Simulation summary

| Compound | Symmetry | Case | Functional | Remark | Result |
|---|---|---|---|---|---|
| amorphous HfO2 on amorphous In3GaZn2O8 | - | Hf atom (bonded to 5 O at 1.93 to 2.13 Å; 2.1 Å from the defect's centre; 1.5 Å into the amorphous HfO2 from the interface) at an O vacancy (charge 0; 0.5 Å into the amorphous In3GaZn2O8 from the interface) in a stack | HSE06 ΔSCF | atoms' shifts narrowly missed their lab check; one small model of the interface; the frozen core made Hf's shifts 21% too large in test molecules | change in the same atom's Hf 4f binding energy on introducing the defect 0.07 eV |
| cubic copper | Fm3̄m, no. 225 | pair of substitutional magnesium atoms on the Cu sublattice, supercell with 108 lattice sites | r²SCAN | not checked against measurements; only an order of magnitude, with no vibrational entropy | common logarithm of the equilibrium pair formation constant at 100 °C (pairs over the product of unbound solutes, each normalised per host atom, at infinite dilution) 1.4; common logarithm of the equilibrium pair formation constant at 400 °C (pairs over the product of unbound solutes, each normalised per host atom, at infinite dilution) 1.3 |
| (111) face of bare gold | - | ordered monolayer of the amine C18H39N (R-NH2 → RNH2*, R = octadecyl), 3.92 molecules per square nanometre, with 2 in the computational cell | BEEF-vdW on rev-vdW-DF2 geometries | not checked against measurements; without the herringbone reconstruction | work function of the bare surface 5.39 eV |
| magnesia | - | substitutional Pd impurity at the Mg site, charge -1, spin 1/2, about D4h symmetry, nucleus: O with 5 Mg at 1.92 to 2.08 Å and 1 Pd at 2.38 Å, 2.38 Å from the atom with the most spin, mean of 2 alike | HSE | - | smallest-magnitude principal value of the ¹⁷O hyperfine tensor 7.64 MHz; ¹⁷O HFC principal value A_ii (second largest in magnitude) 7.64 MHz; largest-magnitude principal value of the ¹⁷O hyperfine tensor 7.76 MHz; core correction A_1c to the ¹⁷O Fermi-contact hyperfine coupling -0.65 MHz |
| aqueous hydrolysis of the Si-O bond of Si(OH)₂-O in the ring Si(OH)₂O(SiH₂O)₂ (a cluster model of strained SiO₂), assisted by NH₃ | - | 3 additional explicit H₂O, etchant at 1 mol L⁻¹, alternative pathway (associative) rather than the lowest found | r²SCAN-D4/SMD//B3LYP-D4 | this method missed its lab check | ΔG‡ at 25 °C (maximum rise in G from the reactants or any prior minimum) 47.3 kJ mol⁻¹ |
| clean (0001) surface of cobalt | - | C atom (bonded to 3 F and C) of intact adsorbed CF3COOH, coverage 1.19 × 10¹⁴ cm⁻² | r²SCAN on r²SCAN+rVV10 geometries | - | Bader effective charge of carbon in the ground state 1.85 e; final-state Bader charge of C, including the core-hole charge 0.84 e; gain in QTAIM electron population of the adsorbate due to the core hole (exaggerates the charge transfer) 0.61 |
| V_N carrying 2 extra F atoms near the Si₃N₄ interface with the polar faces of Al₀.₂₅Ga₀.₇₅N | - | 1.2 Å into the a-Si₃N₄ layer from interface 1 with the (0001) metal face of Al₀.₂₅Ga₀.₇₅N | HSE | one site in one model; shallow levels aren't counted | stable charge state across the Al₀.₂₅Ga₀.₇₅N band gap 1 e |
| HfSiO4 | I41/amd | N on O's site, in the growth that favours it most, with chemical potentials relative to the elements of -1.03 eV for N and -3.85 eV for O | r²SCAN with HSE06 band edges | an unsure finite-size correction; not checked against measurements | E_f(q = +5, E_F = E_VBM) -3.29 eV; E_f(q = +4, E_F = E_VBM) -2.96 eV |